Simulation summary

a CeTe2I2(001) slab (C2/m, monoclinic) was studied in r²SCAN+rVV10, where its surface energy σ equals 0.11 J m-2.
The (110) surface of Y3BO6 (Pnma) was studied in r2SCAN, where its surface energy σ equals 1.16 J m-2.
Within r²SCAN+U+rVV10, the (10-1) surface of Cu6GaO8 (Immm) is found to have a surface energy σ of 1.65 J m-2.
Within r²SCAN0, Sr3Y8AgF32 (Cm, monoclinic) is found to have a crystal density of 4.91 g/cm^3 and an energy above the lowest-energy combination of other phases of 51 meV atom⁻¹.